Relaxed structures from a DFT study of these cases:
- H2O adsorbed on a full inhibitor layer of pivalic acid (bound by tBuCOOH → C5H9O2* + ½ H2; 3.8 per nm²) on bare Ru(0001)
- the reaction C5H9O2* + H2O → tBuCOOH + OH* at a full inhibitor layer of pivalic acid (bound by tBuCOOH → C5H9O2* + ½ H2; 3.8 per nm²) on bare Ru(0001)

They can include metastable forms and reference structures, such as a clean host or a free molecule. Learned potentials proposed many of the starting structures, and made any amorphous part.

A slab (C30H56O13Ru100), relaxed in r2SCAN+rVV10 with the first 50 atoms held:
199
Lattice="13.485 0 0 -6.7425 11.6784 0 0 0 27.5" pbc="T T F"
Ru 0 1.557 6
Ru 2.697 1.557 6
Ru 5.394 1.557 6
Ru 8.091 1.557 6
Ru 10.788 1.557 6
Ru -1.349 3.893 6
Ru 1.348 3.893 6
Ru 4.045 3.893 6
Ru 6.742 3.893 6
Ru 9.439 3.893 6
Ru -2.697 6.229 6
Ru 0 6.229 6
Ru 2.697 6.229 6
Ru 5.394 6.229 6
Ru 8.091 6.229 6
Ru -4.046 8.564 6
Ru -1.349 8.564 6
Ru 1.348 8.564 6
Ru 4.045 8.564 6
Ru 6.742 8.564 6
Ru -5.394 10.9 6
Ru -2.697 10.9 6
Ru 0 10.9 6
Ru 2.697 10.9 6
Ru 5.394 10.9 6
Ru 1.348 0.779 8.126
Ru 4.045 0.779 8.126
Ru 6.742 0.779 8.126
Ru 9.439 0.779 8.126
Ru 12.136 0.779 8.126
Ru 0 3.114 8.126
Ru 2.697 3.114 8.126
Ru 5.394 3.114 8.126
Ru 8.091 3.114 8.126
Ru 10.788 3.114 8.126
Ru -1.349 5.45 8.126
Ru 1.348 5.45 8.126
Ru 4.045 5.45 8.126
Ru 6.742 5.45 8.126
Ru 9.439 5.45 8.126
Ru -2.697 7.786 8.126
Ru 0 7.786 8.126
Ru 2.697 7.786 8.126
Ru 5.394 7.786 8.126
Ru 8.091 7.786 8.126
Ru -4.046 10.121 8.126
Ru -1.349 10.121 8.126
Ru 1.348 10.121 8.126
Ru 4.045 10.121 8.126
Ru 6.742 10.121 8.126
Ru 8.089 1.549 10.247
Ru 2.697 1.56 10.249
Ru 1.355 3.894 10.246
Ru 4.045 3.893 10.249
Ru 6.744 3.897 10.241
Ru -2.699 6.23 10.248
Ru 5.39 6.224 10.237
Ru 2.691 10.898 10.246
Ru -0.011 1.56 10.263
Ru 5.399 1.561 10.258
Ru 10.786 1.556 10.261
Ru -1.352 3.889 10.271
Ru 9.447 3.887 10.264
Ru -0.002 6.222 10.253
Ru 2.692 6.233 10.259
Ru 8.086 6.237 10.259
Ru -4.044 8.568 10.28
Ru -1.351 8.566 10.259
Ru 1.35 8.574 10.268
Ru 4.035 8.564 10.25
Ru 6.745 8.561 10.262
Ru -5.394 10.891 10.254
Ru -2.701 10.894 10.26
Ru 0.002 10.9 10.282
Ru 5.398 10.894 10.259
Ru 12.102 0.749 12.309
Ru 1.345 0.774 12.295
Ru 4.036 0.808 12.264
Ru 6.715 0.812 12.341
Ru 9.408 0.771 12.268
Ru 0.044 3.142 12.319
Ru 2.721 3.098 12.271
Ru 5.422 3.143 12.298
Ru 8.106 3.129 12.271
Ru 4.012 5.449 12.305
Ru 9.432 5.401 12.265
Ru -1.349 5.452 12.286
Ru 1.321 5.461 12.28
Ru 6.759 5.46 12.276
Ru 0.005 7.723 12.274
Ru -2.69 7.751 12.319
Ru 2.719 7.772 12.335
Ru 5.416 7.805 12.274
Ru -1.345 10.101 12.32
Ru 4.063 10.104 12.278
Ru 6.705 10.082 12.279
Ru -4.069 10.159 12.348
Ru 10.783 3.1 12.357
Ru 8.103 7.764 12.355
Ru 1.33 10.128 12.363
O 1.287 0.639 14.386
O 11.702 0.688 14.401
O 6.236 0.983 14.408
O 5.751 3.17 14.358
O 3.699 5.524 14.384
O -2.848 7.384 14.385
O 8.4 7.455 14.443
O 3.18 7.703 14.398
O -1.196 9.876 14.392
O 10.874 2.764 14.511
O 0.191 3.104 14.52
O 1.043 9.981 14.451
O -4.271 10.422 14.467
H 0.49 2.19 14.722
H -0.749 3.161 14.771
C 5.808 2.044 14.941
C -3.961 7.122 14.927
C 11.038 1.591 14.985
H 9.163 4.414 15.049
C 3.603 6.651 14.959
C -0.086 9.736 14.978
C -5.004 11.294 15
H 8.592 0.556 15.134
H -0.34 7.17 15.241
H 7.685 5.304 15.436
H 3.221 1.65 15.47
H 8.532 2.283 15.538
H 1.348 7.61 15.545
H 6.101 10.335 15.464
H 3.642 3.353 15.619
H 6.161 7.076 15.629
H -2.148 5.134 15.74
H 5.69 5.379 15.7
H 7.329 9.082 15.719
C 8.661 5.015 15.815
C 8.826 1.299 15.903
C 0.35 7.605 15.971
H 3.671 10.794 15.992
C 3.721 2.382 16.109
C 9.516 6.235 16.18
C 5.618 6.333 16.22
H 4.503 8.852 16.245
C 6.872 9.972 16.151
H -2.041 11.567 16.207
C 10.312 1.251 16.28
C 5.187 1.982 16.329
H -2.203 8.685 16.316
C -0.075 9.039 16.346
H -0.238 0.999 16.399
C 4.151 6.732 16.379
C -5.543 11.048 16.403
C -2.564 5.762 16.533
H 8.522 4.388 16.699
H -1.894 6.595 16.693
H 8.234 1.05 16.785
H 1.865 9.881 16.768
C 3.887 11.529 16.768
H 6.282 0.225 16.894
C 5.252 0.568 16.856
H 5.93 3.945 16.914
H 3.452 4.746 16.941
H 0.337 6.975 16.865
C 4.072 8.137 16.938
H -3.93 9.697 16.856
C 0.584 0.627 17.007
H 10.376 3.28 17.022
C -1.435 8.997 17.02
H 1.324 1.42 17.113
H 3.204 2.415 17.071
H 7.982 7.478 17.116
H 3.046 8.422 17.134
H 6.399 9.707 17.098
H 4.925 11.424 17.064
H 6.094 6.254 17.199
C 5.87 2.937 17.307
C 3.417 5.765 17.309
C 0.948 9.647 17.296
C -4.491 10.487 17.343
C 10.621 2.281 17.364
H 2.372 6.055 17.428
C 8.91 6.973 17.378
H -1.711 9.96 17.434
H 6.879 2.598 17.547
H -2.603 5.18 17.456
H 3.265 11.307 17.637
H 11.675 2.26 17.65
H -3.798 11.262 17.666
H -3.879 7.711 17.775
H 0.573 10.559 17.761
H 4.836 0.527 17.865
H 4.625 8.183 17.881
H -1.395 8.287 17.851
H 0.194 0.395 18.001
H 1.167 8.94 18.101
H 5.293 2.965 18.236
H 8.697 6.251 18.17
H -4.979 10.075 18.23
H 10.025 2.059 18.253
H 3.891 5.793 18.294

A slab (C30H56O13Ru100), relaxed in r2SCAN+rVV10 with the first 50 atoms held:
199
Lattice="13.485 0 0 -6.7425 11.6784 0 0 0 27.5" pbc="T T F"
Ru 0 1.557 6
Ru 2.697 1.557 6
Ru 5.394 1.557 6
Ru 8.091 1.557 6
Ru 10.788 1.557 6
Ru -1.349 3.893 6
Ru 1.348 3.893 6
Ru 4.045 3.893 6
Ru 6.742 3.893 6
Ru 9.439 3.893 6
Ru -2.697 6.229 6
Ru 0 6.229 6
Ru 2.697 6.229 6
Ru 5.394 6.229 6
Ru 8.091 6.229 6
Ru -4.046 8.564 6
Ru -1.349 8.564 6
Ru 1.348 8.564 6
Ru 4.045 8.564 6
Ru 6.742 8.564 6
Ru -5.394 10.9 6
Ru -2.697 10.9 6
Ru 0 10.9 6
Ru 2.697 10.9 6
Ru 5.394 10.9 6
Ru 1.348 0.779 8.126
Ru 4.045 0.779 8.126
Ru 6.742 0.779 8.126
Ru 9.439 0.779 8.126
Ru 12.136 0.779 8.126
Ru 0 3.114 8.126
Ru 2.697 3.114 8.126
Ru 5.394 3.114 8.126
Ru 8.091 3.114 8.126
Ru 10.788 3.114 8.126
Ru -1.349 5.45 8.126
Ru 1.348 5.45 8.126
Ru 4.045 5.45 8.126
Ru 6.742 5.45 8.126
Ru 9.439 5.45 8.126
Ru -2.697 7.786 8.126
Ru 0 7.786 8.126
Ru 2.697 7.786 8.126
Ru 5.394 7.786 8.126
Ru 8.091 7.786 8.126
Ru -4.046 10.121 8.126
Ru -1.349 10.121 8.126
Ru 1.348 10.121 8.126
Ru 4.045 10.121 8.126
Ru 6.742 10.121 8.126
Ru -0.006 1.556 10.244
Ru 2.696 1.557 10.249
Ru 1.346 3.895 10.246
Ru -2.699 6.232 10.241
Ru 5.394 6.226 10.235
Ru 4.035 8.566 10.249
Ru 2.695 10.898 10.249
Ru 5.401 1.562 10.269
Ru 8.09 1.552 10.255
Ru 10.787 1.555 10.264
Ru -1.359 3.888 10.261
Ru 4.052 3.894 10.258
Ru 6.742 3.893 10.252
Ru 9.446 3.885 10.264
Ru -0.002 6.226 10.258
Ru 2.695 6.236 10.251
Ru 8.085 6.234 10.258
Ru -4.044 8.565 10.277
Ru -1.35 8.567 10.262
Ru 1.353 8.572 10.271
Ru 6.748 8.562 10.262
Ru -5.396 10.892 10.251
Ru -2.699 10.892 10.262
Ru 0.002 10.905 10.283
Ru 5.398 10.891 10.257
Ru 1.359 0.777 12.296
Ru 4.048 0.777 12.255
Ru 9.424 0.768 12.282
Ru 12.142 0.759 12.302
Ru 2.673 3.124 12.279
Ru 5.407 3.13 12.329
Ru 8.101 3.131 12.276
Ru 0.004 3.158 12.268
Ru -1.338 5.429 12.285
Ru 9.436 5.398 12.266
Ru 1.299 5.452 12.275
Ru 4.03 5.47 12.292
Ru 6.756 5.45 12.281
Ru -2.694 7.749 12.32
Ru 0.006 7.726 12.277
Ru 2.729 7.782 12.344
Ru 5.422 7.811 12.271
Ru 8.1 7.758 12.347
Ru -4.061 10.146 12.341
Ru -1.341 10.11 12.326
Ru 1.335 10.124 12.345
Ru 4.072 10.108 12.281
Ru 6.71 10.088 12.283
Ru 6.723 0.82 12.356
Ru 10.8 3.096 12.36
O 1.591 0.724 14.402
O 11.991 0.765 14.385
O 2.514 3.217 14.434
O 3.821 5.575 14.358
O -2.877 7.385 14.385
O 8.368 7.443 14.435
O 3.256 7.737 14.438
O -1.17 9.865 14.407
O 1.071 9.949 14.415
O 6.422 1.032 14.469
O 10.983 2.766 14.471
O 5.305 2.968 14.462
O -4.186 10.385 14.466
H 9.052 0.418 14.731
H 2.213 2.317 14.687
H 3.439 3.331 14.725
C -3.992 7.105 14.914
C -0.046 9.672 14.949
C 11.26 1.627 14.952
H 9.226 4.385 14.972
C 3.706 6.681 14.966
H -0.56 7.137 15.037
C -4.796 11.337 15.012
C 5.8 1.954 15.054
H 1.198 7.388 15.163
H 8.677 2.056 15.311
H 7.697 5.201 15.33
H 6.335 10.404 15.521
C 9.067 1.085 15.609
C 8.676 4.953 15.731
H -2.151 5.134 15.739
C 0.255 7.434 15.704
H 6.244 6.496 15.767
H 5.435 4.942 15.937
H 7.545 9.155 15.856
H 4.079 10.747 15.905
C 9.478 6.194 16.146
C 10.482 1.189 16.186
H 5.091 8.62 16.218
C 0.013 8.859 16.248
C 7.095 10.072 16.233
H 8.404 0.62 16.336
H 0.033 1.14 16.331
H 3.413 1.757 16.366
C 5.536 5.931 16.378
C 4.204 6.674 16.411
H -2.127 8.658 16.408
C -5.316 11.153 16.434
H -1.791 11.456 16.364
C -2.607 5.732 16.531
H 0.282 6.716 16.527
H 2.066 9.424 16.5
C 5.565 1.83 16.571
H 8.549 4.309 16.6
H 4.044 3.384 16.698
H -1.959 6.569 16.747
C 4.129 11.493 16.698
H -0.092 11.651 16.735
H 2.838 5.019 16.828
C 5.661 0.366 16.943
C 4.164 2.325 16.914
C 4.477 8.074 16.931
H -3.717 9.796 16.935
C 0.806 0.753 16.992
H 10.271 3.198 16.953
H 1.551 1.536 17.14
H 6.523 3.701 17.149
H 7.858 7.334 17.068
H 3.572 8.64 17.105
C -1.276 8.866 17.053
C 1.183 9.292 17.117
H 5.127 11.487 17.123
H 6.611 9.87 17.19
C 10.558 2.215 17.309
H 7.59 2.299 17.254
C 3.179 5.947 17.289
C 8.82 6.9 17.334
C 6.57 2.645 17.393
H -2.671 5.119 17.432
H 5.944 5.852 17.388
C -4.266 10.613 17.394
H 2.305 6.573 17.462
H 3.426 11.204 17.484
H -1.437 9.811 17.56
H 0.975 10.23 17.635
H 11.572 2.277 17.712
H -4.022 7.694 17.719
H -3.56 11.386 17.696
H -1.213 8.096 17.825
H 5.024 8.006 17.876
H 1.38 8.537 17.881
H 5.45 0.242 18.008
H 0.364 0.537 17.968
H 3.979 2.176 17.981
H 9.89 1.922 18.124
H 8.661 6.176 18.138
H 3.629 5.712 18.258
H -4.761 10.238 18.293
H 6.316 2.529 18.45

A slab (C30H54O12Ru100), relaxed in r2SCAN+rVV10 with the first 50 atoms held:
196
Lattice="13.485 0 0 -6.7425 11.6784 0 0 0 27.5" pbc="T T F"
Ru 0 1.557 6
Ru 2.697 1.557 6
Ru 5.394 1.557 6
Ru 8.091 1.557 6
Ru 10.788 1.557 6
Ru -1.349 3.893 6
Ru 1.348 3.893 6
Ru 4.045 3.893 6
Ru 6.742 3.893 6
Ru 9.439 3.893 6
Ru -2.697 6.229 6
Ru 0 6.229 6
Ru 2.697 6.229 6
Ru 5.394 6.229 6
Ru 8.091 6.229 6
Ru -4.046 8.564 6
Ru -1.349 8.564 6
Ru 1.348 8.564 6
Ru 4.045 8.564 6
Ru 6.742 8.564 6
Ru -5.394 10.9 6
Ru -2.697 10.9 6
Ru 0 10.9 6
Ru 2.697 10.9 6
Ru 5.394 10.9 6
Ru 1.348 0.779 8.126
Ru 4.045 0.779 8.126
Ru 6.742 0.779 8.126
Ru 9.439 0.779 8.126
Ru 12.136 0.779 8.126
Ru 0 3.114 8.126
Ru 2.697 3.114 8.126
Ru 5.394 3.114 8.126
Ru 8.091 3.114 8.126
Ru 10.788 3.114 8.126
Ru -1.349 5.45 8.126
Ru 1.348 5.45 8.126
Ru 4.045 5.45 8.126
Ru 6.742 5.45 8.126
Ru 9.439 5.45 8.126
Ru -2.697 7.786 8.126
Ru 0 7.786 8.126
Ru 2.697 7.786 8.126
Ru 5.394 7.786 8.126
Ru 8.091 7.786 8.126
Ru -4.046 10.121 8.126
Ru -1.349 10.121 8.126
Ru 1.348 10.121 8.126
Ru 4.045 10.121 8.126
Ru 6.742 10.121 8.126
Ru 8.089 1.55 10.248
Ru 6.742 3.897 10.24
Ru -2.699 6.231 10.243
Ru 5.389 6.225 10.237
Ru 2.692 10.898 10.248
Ru -0.009 1.558 10.252
Ru 2.696 1.561 10.255
Ru 5.398 1.561 10.259
Ru 10.787 1.557 10.263
Ru -1.352 3.889 10.264
Ru 1.351 3.889 10.25
Ru 4.04 3.893 10.25
Ru 9.447 3.89 10.261
Ru -0.001 6.224 10.259
Ru 2.693 6.232 10.256
Ru 8.086 6.237 10.259
Ru -4.044 8.568 10.278
Ru -1.35 8.565 10.26
Ru 1.351 8.572 10.27
Ru 4.035 8.564 10.251
Ru 6.745 8.562 10.264
Ru -5.394 10.895 10.255
Ru -2.702 10.895 10.262
Ru 0.002 10.9 10.281
Ru 5.398 10.894 10.259
Ru 1.342 0.79 12.311
Ru 4.036 0.808 12.267
Ru 6.716 0.812 12.339
Ru 9.412 0.768 12.27
Ru 12.113 0.764 12.311
Ru 2.688 3.103 12.282
Ru 5.421 3.143 12.295
Ru 8.103 3.132 12.268
Ru 0.037 3.151 12.285
Ru -1.335 5.429 12.292
Ru 1.312 5.436 12.29
Ru 4.009 5.449 12.309
Ru 9.434 5.403 12.265
Ru 6.76 5.46 12.276
Ru 0.006 7.725 12.277
Ru -2.689 7.752 12.317
Ru 2.722 7.771 12.336
Ru 5.418 7.807 12.274
Ru -1.341 10.101 12.32
Ru 4.065 10.106 12.28
Ru 6.707 10.087 12.283
Ru -4.064 10.157 12.344
Ru 10.796 3.1 12.353
Ru 8.107 7.763 12.353
Ru 1.332 10.127 12.36
O 1.341 0.62 14.368
O 11.756 0.734 14.383
O 6.256 0.988 14.406
O 5.774 3.174 14.351
O 3.762 5.546 14.386
O -2.838 7.395 14.379
O 8.409 7.446 14.435
O 3.194 7.712 14.396
O -1.183 9.883 14.39
O 1.055 9.999 14.444
O -4.226 10.389 14.449
O 10.829 2.772 14.451
C 5.833 2.05 14.939
C -3.949 7.125 14.922
C 11.071 1.634 14.953
C 3.641 6.67 14.959
C -0.072 9.753 14.975
C -4.956 11.279 14.974
H 8.641 0.58 15.13
H 9.183 4.418 15.053
H -0.315 7.195 15.23
H 7.703 5.307 15.442
H 6.135 10.37 15.438
H 3.237 1.691 15.504
H 1.374 7.634 15.545
H 8.558 2.3 15.56
H 3.695 3.385 15.642
H -2.127 5.132 15.739
H 5.714 5.392 15.738
H 6.197 7.085 15.659
H 7.34 9.093 15.698
C 8.681 5.02 15.817
C 8.874 1.316 15.906
C 0.373 7.627 15.965
H 3.739 10.83 15.972
C 3.763 2.414 16.131
C 6.898 9.993 16.126
C 9.536 6.242 16.177
C 5.641 6.35 16.248
H -2.025 11.585 16.212
H -0.105 1.075 16.304
C 10.365 1.288 16.263
C 5.226 1.994 16.333
H -2.18 8.699 16.318
H 4.555 8.874 16.254
C -0.054 9.06 16.345
C 4.175 6.758 16.384
C -5.5 11.051 16.379
C -2.541 5.773 16.523
H 8.547 4.395 16.703
H -1.872 6.61 16.668
C 3.96 11.567 16.745
H 8.296 1.044 16.792
H 1.878 9.931 16.761
H 6.31 0.226 16.884
C 5.282 0.579 16.856
H 5.997 3.948 16.916
H 0.353 6.992 16.855
C 4.093 8.166 16.934
H -3.926 9.663 16.861
C 0.649 0.65 16.963
H 10.422 3.313 17.009
H 3.476 4.775 16.959
C -1.413 9.011 17.021
H 5.003 11.475 17.023
H 1.421 1.403 17.116
H 3.262 2.457 17.101
H 8.011 7.496 17.118
H 3.064 8.464 17.092
H 6.418 9.738 17.072
H 6.103 6.276 17.235
C 10.68 2.315 17.345
C 5.93 2.939 17.307
C 3.426 5.799 17.311
C 0.971 9.67 17.293
C -4.468 10.476 17.333
H 2.376 6.083 17.401
C 8.933 6.979 17.377
H -1.692 9.973 17.437
H 6.938 2.589 17.536
H -2.572 5.206 17.455
H 11.739 2.303 17.611
H -3.757 11.236 17.649
H 3.352 11.34 17.624
H -3.849 7.707 17.78
H -1.37 8.3 17.849
H 0.584 10.565 17.78
H 0.198 0.428 17.934
H 4.875 0.54 17.87
H 4.614 8.21 17.894
H 1.211 8.952 18.083
H 10.1 2.085 18.243
H 5.362 2.97 18.24
H 8.713 6.254 18.165
H -4.972 10.09 18.223
H 3.876 5.846 18.305

A slab (C25H46O11Ru100), relaxed in r2SCAN+rVV10 with the first 50 atoms held:
182
Lattice="13.485 0 0 -6.7425 11.6784 0 0 0 27.5" pbc="T T F"
Ru 0 1.557 6
Ru 2.697 1.557 6
Ru 5.394 1.557 6
Ru 8.091 1.557 6
Ru 10.788 1.557 6
Ru -1.349 3.893 6
Ru 1.348 3.893 6
Ru 4.045 3.893 6
Ru 6.742 3.893 6
Ru 9.439 3.893 6
Ru -2.697 6.229 6
Ru 0 6.229 6
Ru 2.697 6.229 6
Ru 5.394 6.229 6
Ru 8.091 6.229 6
Ru -4.046 8.564 6
Ru -1.349 8.564 6
Ru 1.348 8.564 6
Ru 4.045 8.564 6
Ru 6.742 8.564 6
Ru -5.394 10.9 6
Ru -2.697 10.9 6
Ru 0 10.9 6
Ru 2.697 10.9 6
Ru 5.394 10.9 6
Ru 1.348 0.779 8.126
Ru 4.045 0.779 8.126
Ru 6.742 0.779 8.126
Ru 9.439 0.779 8.126
Ru 12.136 0.779 8.126
Ru 0 3.114 8.126
Ru 2.697 3.114 8.126
Ru 5.394 3.114 8.126
Ru 8.091 3.114 8.126
Ru 10.788 3.114 8.126
Ru -1.349 5.45 8.126
Ru 1.348 5.45 8.126
Ru 4.045 5.45 8.126
Ru 6.742 5.45 8.126
Ru 9.439 5.45 8.126
Ru -2.697 7.786 8.126
Ru 0 7.786 8.126
Ru 2.697 7.786 8.126
Ru 5.394 7.786 8.126
Ru 8.091 7.786 8.126
Ru -4.046 10.121 8.126
Ru -1.349 10.121 8.126
Ru 1.348 10.121 8.126
Ru 4.045 10.121 8.126
Ru 6.742 10.121 8.126
Ru 8.087 1.548 10.247
Ru 2.696 1.563 10.249
Ru -1.344 3.889 10.239
Ru 1.349 3.876 10.241
Ru 6.741 3.899 10.244
Ru 5.395 6.223 10.244
Ru 4.04 8.566 10.246
Ru 2.693 10.894 10.248
Ru 10.788 1.55 10.261
Ru -0.001 1.558 10.251
Ru 5.402 1.559 10.264
Ru 4.047 3.895 10.252
Ru 9.444 3.888 10.255
Ru -2.696 6.238 10.255
Ru -0.014 6.232 10.253
Ru 2.702 6.238 10.26
Ru 8.084 6.236 10.259
Ru -4.044 8.57 10.286
Ru -1.352 8.566 10.262
Ru 1.355 8.573 10.269
Ru 6.745 8.563 10.265
Ru -5.394 10.894 10.262
Ru -2.707 10.893 10.263
Ru 0.002 10.905 10.277
Ru 5.393 10.897 10.261
Ru 1.341 0.797 12.308
Ru 4.034 0.799 12.264
Ru 6.738 0.811 12.333
Ru 9.471 0.786 12.295
Ru 12.109 0.763 12.291
Ru 2.707 3.096 12.278
Ru 5.407 3.128 12.311
Ru 8.13 3.119 12.273
Ru 10.755 3.08 12.284
Ru -0.013 3.15 12.322
Ru -1.33 5.392 12.323
Ru 6.761 5.449 12.287
Ru 9.432 5.392 12.261
Ru 1.355 5.46 12.25
Ru 4.017 5.452 12.309
Ru -2.691 7.749 12.328
Ru 0.012 7.744 12.279
Ru 2.733 7.784 12.337
Ru 5.416 7.811 12.278
Ru -1.345 10.11 12.319
Ru 1.333 10.125 12.34
Ru 4.076 10.146 12.296
Ru 6.697 10.109 12.286
Ru 8.099 7.761 12.353
Ru -4.074 10.162 12.36
O -0.601 4.297 14.019
O 1.387 0.705 14.371
O 6.53 1.02 14.42
O 5.525 3.022 14.383
O 3.6 5.517 14.374
O -2.88 7.35 14.385
O 8.366 7.391 14.437
O 3.228 7.724 14.412
O -1.181 9.878 14.386
O 1.061 9.962 14.404
H 0.111 4.698 14.539
O -4.31 10.4 14.472
H 9.235 4.369 14.876
C -3.992 7.051 14.913
C -0.057 9.688 14.935
C 5.918 1.974 14.977
C 3.604 6.647 14.957
C -4.971 11.347 14.991
H -0.602 7.149 15.052
H 1.164 7.411 15.144
H 7.699 5.078 15.388
H 6.195 6.552 15.627
H 6.078 10.571 15.572
C 8.717 4.867 15.707
H -2.1 5.162 15.698
C 0.228 7.452 15.699
H 5.427 4.972 15.798
H 7.198 9.232 15.891
H 3.438 1.815 16.021
C 9.487 6.123 16.135
H 4.881 8.68 16.114
C -0.014 8.882 16.237
H -1.814 11.479 16.247
H -0.115 1.21 16.327
H 4.072 3.424 16.32
C 5.525 5.954 16.253
C 6.838 10.193 16.264
C 4.172 6.659 16.372
H -2.16 8.667 16.377
C -5.495 11.195 16.416
C 5.561 1.852 16.456
H 8.698 4.165 16.541
C -2.601 5.66 16.53
H 0.276 6.746 16.532
H 2.041 9.46 16.508
C 4.141 2.387 16.633
H -0.127 11.677 16.713
C 5.612 0.393 16.853
H 2.929 4.94 16.901
H -1.982 6.483 16.866
C 4.424 8.068 16.888
H -3.971 9.745 16.908
C 0.692 0.833 16.956
H 1.461 1.603 17.013
H 7.856 7.264 17.035
C -1.315 8.891 17.025
H 6.563 3.691 17.069
C 1.151 9.318 17.115
H 7.568 2.237 17.184
H 5.977 5.863 17.243
H 3.515 8.558 17.217
H 6.367 10.045 17.238
C 6.559 2.634 17.313
C 3.227 5.903 17.313
C 8.807 6.816 17.32
H -2.691 4.944 17.351
C -4.442 10.619 17.353
H 2.327 6.488 17.503
H -1.49 9.843 17.514
H 0.933 10.251 17.635
H -3.668 11.354 17.578
H 3.839 2.303 17.68
H -4.036 7.599 17.727
H 5.106 8.017 17.74
H -1.253 8.134 17.81
H 5.339 0.293 17.907
H 1.344 8.557 17.875
H 0.301 0.665 17.963
H 8.623 6.085 18.112
H 3.727 5.73 18.269
H -4.913 10.323 18.294
H 6.283 2.524 18.366

A slab (C25H46O11Ru100), relaxed in r2SCAN+rVV10 with the first 50 atoms held:
182
Lattice="13.485 0 0 -6.7425 11.6784 0 0 0 27.5" pbc="T T F"
Ru 0 1.557 6
Ru 2.697 1.557 6
Ru 5.394 1.557 6
Ru 8.091 1.557 6
Ru 10.788 1.557 6
Ru -1.348 3.893 6
Ru 1.348 3.893 6
Ru 4.045 3.893 6
Ru 6.742 3.893 6
Ru 9.44 3.893 6
Ru -2.697 6.228 6
Ru 0 6.228 6
Ru 2.697 6.228 6
Ru 5.394 6.228 6
Ru 8.091 6.228 6
Ru -4.045 8.564 6
Ru -1.348 8.564 6
Ru 1.348 8.564 6
Ru 4.045 8.564 6
Ru 6.742 8.564 6
Ru -5.394 10.9 6
Ru -2.697 10.9 6
Ru 0 10.9 6
Ru 2.697 10.9 6
Ru 5.394 10.9 6
Ru 1.348 0.779 8.126
Ru 4.045 0.779 8.126
Ru 6.742 0.779 8.126
Ru 9.44 0.779 8.126
Ru 12.136 0.779 8.126
Ru 0 3.114 8.126
Ru 2.697 3.114 8.126
Ru 5.394 3.114 8.126
Ru 8.091 3.114 8.126
Ru 10.788 3.114 8.126
Ru -1.348 5.45 8.126
Ru 1.348 5.45 8.126
Ru 4.045 5.45 8.126
Ru 6.742 5.45 8.126
Ru 9.44 5.45 8.126
Ru -2.697 7.786 8.126
Ru 0 7.786 8.126
Ru 2.697 7.786 8.126
Ru 5.394 7.786 8.126
Ru 8.091 7.786 8.126
Ru -4.045 10.121 8.126
Ru -1.348 10.121 8.126
Ru 1.348 10.121 8.126
Ru 4.045 10.121 8.126
Ru 6.742 10.121 8.126
Ru 2.703 1.557 10.248
Ru 1.347 3.892 10.21
Ru 6.743 3.9 10.244
Ru -2.7 6.236 10.246
Ru 5.397 6.229 10.237
Ru 4.037 8.561 10.249
Ru 8.091 1.548 10.25
Ru 10.782 1.547 10.258
Ru -0.015 1.564 10.255
Ru 5.404 1.556 10.266
Ru -1.351 3.885 10.256
Ru 4.051 3.888 10.257
Ru 9.446 3.885 10.254
Ru 0.002 6.23 10.253
Ru 2.685 6.233 10.272
Ru 8.085 6.237 10.256
Ru -4.042 8.569 10.283
Ru -1.348 8.566 10.262
Ru 1.353 8.575 10.271
Ru 6.746 8.564 10.266
Ru -5.395 10.887 10.256
Ru -2.702 10.893 10.266
Ru 0.007 10.904 10.283
Ru 2.693 10.896 10.251
Ru 5.396 10.896 10.262
Ru 1.342 0.767 12.291
Ru 4.039 0.803 12.267
Ru 6.743 0.812 12.34
Ru 9.472 0.788 12.3
Ru 12.109 0.773 12.297
Ru -0.002 3.121 12.317
Ru 2.686 3.104 12.282
Ru 5.416 3.129 12.306
Ru 8.136 3.124 12.275
Ru 10.797 3.097 12.298
Ru -1.385 5.434 12.282
Ru 1.316 5.424 12.307
Ru 9.446 5.381 12.264
Ru 4.045 5.46 12.299
Ru 6.761 5.452 12.282
Ru 0.014 7.726 12.278
Ru -2.689 7.753 12.316
Ru 2.73 7.775 12.336
Ru 5.416 7.813 12.277
Ru 8.102 7.758 12.349
Ru -1.34 10.108 12.32
Ru 4.076 10.138 12.293
Ru 6.693 10.112 12.289
Ru 1.336 10.13 12.354
Ru -4.07 10.158 12.358
O 1.38 3.827 13.82
O 1.451 0.735 14.363
O 6.506 1.037 14.429
O 5.568 3.072 14.372
O 3.867 5.545 14.378
O -2.852 7.347 14.368
O 8.393 7.357 14.434
O 3.21 7.686 14.391
O -1.188 9.906 14.39
O 1.054 9.98 14.432
O -4.32 10.396 14.472
H 1.424 3.695 14.775
H 9.16 4.323 14.906
C -3.959 7.025 14.897
C 5.913 2.011 14.971
C 3.69 6.658 14.953
C -0.072 9.734 14.96
C -4.956 11.36 14.985
H -0.413 7.198 15.085
H 1.305 7.548 15.382
H -2.083 5.1 15.546
H 7.688 5.118 15.476
H 6.076 10.592 15.512
C 8.709 4.862 15.75
H 6.236 6.712 15.795
C 0.313 7.557 15.824
H 7.183 9.252 15.868
H 3.4 1.925 15.965
H 5.529 5.117 16.044
C 9.552 6.089 16.113
H 4.875 8.768 16.124
H 4.087 3.523 16.229
C 6.818 10.217 16.226
H -1.929 11.555 16.207
H -0.115 1.24 16.266
H -2.187 8.611 16.284
C -0.058 8.979 16.296
C 5.512 1.904 16.44
C -2.524 5.591 16.419
C 5.554 6.134 16.427
C 4.161 6.759 16.401
C -5.514 11.214 16.398
C 4.108 2.494 16.576
H 8.696 4.182 16.602
H 6.493 0.02 16.713
H -1.868 6.397 16.725
H 0.284 6.869 16.672
H 1.855 9.916 16.723
C 5.5 0.445 16.833
C 4.256 8.213 16.824
H 3.281 8.683 16.847
C 0.667 0.856 16.922
H -4.014 9.757 16.934
H 1.444 1.616 17.011
H 2.981 5 16.953
C -1.413 8.918 16.984
H 6.547 3.711 17.099
H 8.004 7.264 17.104
H 7.516 2.232 17.205
H -2.577 4.86 17.23
H 6.325 10.079 17.189
C 6.514 2.65 17.325
C 3.204 5.998 17.328
C 8.965 6.807 17.334
C 0.998 9.519 17.262
H 5.946 6.134 17.447
H 2.267 6.538 17.448
H -1.694 9.871 17.419
C -4.492 10.633 17.365
H 3.784 2.45 17.619
H -3.722 11.364 17.613
H -3.844 7.584 17.692
H -1.357 8.193 17.8
H 4.701 8.278 17.82
H 5.201 0.347 17.88
H 0.239 0.691 17.914
H 1.336 8.723 17.929
H 0.589 10.311 17.889
H 8.82 6.086 18.143
H 3.667 5.894 18.313
H -4.992 10.339 18.291
H 6.218 2.53 18.371
